First-principles data

With LDA, we obtain for tetragonal PbNi<sub>2</sub>Sn<sub>2</sub>O<sub>7</sub> [I4/mmm] (in the BaNi<sub>2</sub>Sn<sub>2</sub>O<sub>7</sub> lattice) a density of states within about 0.4 eV of the Fermi energy of 0.346 states/eV per atom, a spin polarisation near the Fermi level of -34.35 % and a maximum site-projected spin moment of 1.405 μB.